Calculated properties

compound, symmetry, system, theory, remark, result
"indium gallium oxide (amorphous, 1 In per 5 Ga)", -, "O atom (neighbours Ga at 1.86 Å (which has 4 O), Ga at 1.92 Å (3 O), Ga at 1.98 Å (5 O); 2.4 Å from the defect) at an O vacancy (charge 0; the missing O was bonded to 1 In and 2 Ga; nearest metals In at 1.4 Å, Ga at 1.5 Å, Ga at 2.5 Å, In at 3.4 Å and Ga at 3.6 Å), 1 eV broadening, energy scale calibrated to ZnO's measured peak", r²SCAN with a full core hole, not checked against measurements; a learned potential made the glass, O K-edge absorption intensity at the top of peak 1 of 3 (as a cross section) 1.16 Mb; O K-edge XAS peak cross-section (peak 2 of 3) 1.07 Mb; maximum cross-section of the 3rd of 3 peaks in the O K-edge absorption spectrum 0.62 Mb
"SiBCN (amorphous, 8 at% H, model formula Si28B24N54C8H10)", -, "reaction Si-C + CH3OH → Si-OCH3 + H-C of one molecule with one Si-C bond, at one 1.82 Å bond picked for a low transition state, with the attacked Si bonded to 3 N and 1 C, and the leaving C to 1 B and 2 Si at angles of 106° and 133° to the bond, in the product", r²SCAN+rVV10, the glass is a bond-switching model; other bonds change too; the attacked bond doesn't fully break, r(Si_attacked–C_leaving) 2.00 Å; d(Si–O) between the attacked atom and the O from the molecule 1.76 Å; d(O_molecule–H_transferred) 2.32 Å; separation between the departing carbon and the hydrogen being transferred 1.11 Å
thermal ALD growth of Ni2Al3 on the Al-terminated Ni2Al3(10-11) surface from sequential pulses of the diazadiene complex Ni(iPr-dad)2 and then AlH(CH3)2, -, "doses: 10 Pa for 2 s then 100 Pa for 10 s, with 5 s purges, iPr-dad: 1,4-diisopropyl-1,4-diazabutadiene", a mean-field microkinetic model on r²SCAN+rVV10//rev-vdW-DF2 (worse than guessing on published processes), "this model missed its lab check; the precursor already loosens a ligand as it lands; the model has no sink for the precursor's carbon, so any that stays limits growth; the cycles deposit an excess of the co-reactant's metal, with solid AlN favoured; the co-reactant alone keeps depositing its own metal", net number of Al atoms deposited per unit area per cycle at 100 °C 9.4 atoms/nm²; net number of Ni atoms deposited per unit area per cycle at 100 °C 0.00 atoms/nm²; net number of Al atoms deposited per unit area per cycle at 200 °C 4000 atoms/nm²; net number of Ni atoms deposited per unit area per cycle at 200 °C 0.00 atoms/nm²; net number of Al atoms deposited per unit area per cycle at 300 °C 160000 atoms/nm²; net number of Ni atoms deposited per unit area per cycle at 300 °C 0.00 atoms/nm²
wurtzite GaN, -, "Ga_i-P_N associate, charge +3, Cs symmetry, local vibrational mode: the highest of 3, mainly a stretch of Ga-P, in a phonon gap", HSE06 at r²SCAN's lattice, "its lab check passed, but had no case like this", harmonic vibrational frequency 451 cm-1
aqueous acid–base equilibrium [Sn(C2O4)(H2O)2] ⇌ [Sn(C2O4)(OH)]⁻ + H⁺ + H2O, -, "ligand, in any protonation state: oxalate", ωB97M-V/SMD//B3LYP-D4 with no outer waters and a literature proton hydration energy, this method missed its lab check; the method's mean absolute error on like measurements is 4.1 log units, −log Ka at 25 °C 2.0; standard Gibbs free energy change for the reaction at 25 °C 11.2 kJ mol⁻¹
m-ZrO2, -, "point defect As_O, on the O site with 3 Zr neighbours at a mean 2.09 Å, net spin 0 μB at charge +5 and 1 μB at charge +4, in a metastable form at charge +4", DFT (r2SCAN), it has rearranged away from the named sites; one charge is never the lowest (negative U); such values missed their lab check, "energy released on relaxing charge state +5 from the equilibrium geometry of charge state +4 to its own 2.14 eV; Huang–Rhys factor in charge state +5, starting from the geometry of charge state +4 47; accepting-mode phonon energy ħΩ for charge state +5, along the +5/+4 configuration coordinate 42 meV; energy released on relaxing charge state +4 from the equilibrium geometry of charge state +5 to its own 0.98 eV; Huang–Rhys factor in charge state +4, starting from the geometry of charge state +5 41; accepting-mode phonon energy ħΩ for charge state +4, along the +5/+4 configuration coordinate 19 meV"
monoclinic HfO2(001) between TaN(001) electrodes, -, added Cl atom (bonded to 1 Ta at 2.48 Å and 2 Hf at 2.52 to 2.56 Å; 2.2 Å into the monoclinic HfO2(001) from the electrode's outer plane) at Cl on O's site (2.2 Å into the monoclinic HfO2(001) from the electrode's outer plane) in a stack, r²SCAN ΔSCF, "atoms' shifts narrowly missed their lab check; one small model of the interface; the stack has a lower, rebuilt form; the oxide's binding energies are probably too high", Fermi-level-referenced Cl 2p3/2 binding energy (calibrated with one measured line) 200.95 eV
"TiSi2(001) (Strukturbericht C54, clean surface)", -, "surface Ti atom (bonded to H and 8 Si; level with the adsorbate-free surface's top heavy atom) beside intact adsorbed SiH3Cl, coverage 0.64 per nm²", r²SCAN ΔSCF on r²SCAN+rVV10 geometries, "its lab check passed, but had no case like this; the thin slab distorts; the surface is metastable, as it has a lower form; at best metastable, as a reacted form is lower", Ti 2p3/2 core-level shift with respect to the substrate line 0.59 eV; Ti 2p3/2 initial-state shift vs. the substrate line 0.91 eV; Ti 2p3/2 final-state shift vs. the substrate line -0.32 eV
cubic PbS, Fm-3m, "cleavage along the (111) plane, cut between atomic planes 1.73 Å apart, with Pb outermost on one side and S on the other", r²SCAN+rVV10 on r²SCAN geometries, not checked against measurements, "peak cohesive stress in unrelaxed cleavage, approximated by the stress at r2SCAN's peak-stress opening 16.7 GPa"
a-InGaZnO (In:Ga:Zn = 3:2:1), -, "O atom (bonded to 1 In, 1 Ga and 1 Zn; 3.19 Å from the defect) at an O vacancy (charge +2; the missing O was bonded to 1 In, 1 Ga and 2 Zn; nearest metals In at 2.2 Å, Zn at 2.3 Å, Ga at 2.5 Å, Zn at 2.6 Å and In at 3.6 Å)", DFT (r2SCAN), "not checked against measurements; a learned potential made the glass; includes a lasting rearrangement of the glass; without the cell's charged background, about 0.2 eV higher per unit of positive charge; with the core hole its sign may differ", initial-state O 1s binding energy relative to the average for oxygen in the defect-free film -0.19 eV; change in the atom's initial-state O 1s binding energy on introducing the defect 0.01 eV
gas-phase reaction Mo(N(CH3)2)4 + cyclo[OSiH2OSiH2] → Mo(OSiH2OSiH2N(CH3)2)(N(CH3)2)3, -, second reactant: a molecular model of a siloxane ring of two Si; surface modeled: silica, r²SCAN-D4//ωB97X-D3(BJ), "not checked against measurements; part of the path wasn't followed, so the barrier may be higher", "TS enthalpy at 298 K relative to separated reactants (singlet pathway, step 2 of 2) -60.7 kJ mol⁻¹"
β-Si3N4(0001) with NH2 and NH coverages of 6.0 and 6.0 nm⁻², -, "band of the scissor of NH2 bonded to Si (one mode per cell) at the reacting site before the step N-H* + N-HfCl3* → (N)2HfCl2* + HCl (earlier: HfCl4 binds at N-H and loses Cl as HCl), 1.5 nm² cell", DFT-PBEsol, not checked against measurements, "infrared intensity I⊥ (per cell, field perpendicular to the surface plane) 25 km/mol"